Computed values

the magnesium cadmium mercury selenide MgCdHg3Se5 (R3m) was studied in r2SCAN+rVV10 (remark: doubtful: it includes the strain energy of another functional's geometry), where its formation energy equals -0.55 eV per atom.

ScSeCl (F-43m) was studied in PBEsol (remark: doubtful), where its static dielectric constant κ equals 30.2.

Within r2SCAN, the lanthanum platinum silicide LaPtSi (I41md) (-1.5% biaxial strain in the (001) plane) is found to have a near-Fermi-level density of states (DOS, window half-width ≈ 0.2 eV) of 0.561 states/eV per atom and an average in-plane stress (tensile positive) of -2.401 GPa.

Within MACE-MPA-0 (machine-learned potential), TaFeIrZn intermetallic (F-43m) is found to have a formation energy of -0.33 eV per atom.

Within r2SCAN, barium aluminum sulfide (I422) is found to have a mean atomic volume of 25.7 Å³ per atom.

ZnCd5Se2Te4 (P3m1) was studied in AM05, where its calculated bandgap equals 0.28 eV.

CSi9 (I-4) was studied in PET-OMAD-S (machine-learned potential), where its C44 equals 79.48 GPa, its Poisson's ratio νH in the Hill approximation equals 0.242, its empirically estimated Vickers hardness equals 9.862 GPa, its speed of sound (longitudinal, polycrystalline) equals 8.743 km s⁻¹, its transverse wave speed cT in a polycrystalline solid equals 5.102 km s⁻¹ and its elastic Debye temperature θD equals 648.6 K.

ordered Si0.5Ge0.5O2 (Cm) was studied in HSE06, where its crystal density equals 2.717 g/cm³, its mean nearest-neighbor separation equals 1.644 Å, its lattice constant a equals 10.20 Å, its unit-cell parameter b equals 8.948 Å, its lattice constant c equals 5.068 Å and its lattice parameter β (conventional cell) equals 119.5 deg.

the molybdenum carbide Mo4C3 (Cmmm) was studied in r2SCAN, where its mean atomic volume equals 11.2 Å³ per atom.

Within rVV10, Mo2Ni intermetallic (I4/mcm) is found to have a mean atomic volume of 14.5 Å³ per atom.

Within PBEsol, ordered BaSe0.25Te0.75 (Cmmm) (-0.8% biaxial strain in the (001) plane) is found to have a calculated minimum direct energy gap of 1.460 eV.

Within HISS, InB2P2Sb (P3m1) (remark: doubtful) is found to have a calculated bandgap of 0.63 eV.

Within r2SCAN, MgIn2SiN4 (I-42m) is found to have a formation energy of -0.67 eV per atom.

Within PBEsol, the rhodium copper telluride RhCuTe4 (P2/m) is found to have an elastic Debye temperature θD of 214.3 K.

Within MACE-MPA-0+D3(BJ) (machine-learned potential), stannite Cu2CdGeTe4 (at 1.5 GPa) is found to have a mean atomic volume of 27.6 Å³ per atom.

FeCo4Zn3 intermetallic (P4/mmm) was studied in HSE12s (remark: doubtful), where its mean atomic volume equals 13.5 Å³ per atom.